{"formula": "3C-CSi", "case": "hydrogen interstitial adjacent to a phosphorus-on-silicon substitution (H_i–P_Si), 3C, charge state 0, point group C3v", "xc": "RPBE at r²SCAN's lattice", "remark": "the defect has a further local mode, which wasn't calculated", "P-H bond distance at the defect site [Å]": 1.757}